Simulation summary

YSc2In3N6 in Pmmm, S on the N site (next to 4 In and 2 Sc), 1 of 24 replaced; PET-OMat-S+D3(BJ) (machine-learned potential); substitutional energy: 0.1 eV
MgCuIn4 in I4/mcm, Ag on the Mg site, 1 of 4 replaced; HSE06; substitutional energy: 0.1 eV
PtPd2Ni5Ge8 in Pm, Li on the Pd site (next to 6 Ge, 2 Ni and 2 Pt), 1 of 4 replaced; PET-OMat-S (machine-learned potential); substitutional energy: 0.4 eV
ordered Nb2CSi0.5Ge0.5 in P-6m2, N on the C site, 1 of 8 replaced; HSE06; substitutional energy: -0.5 eV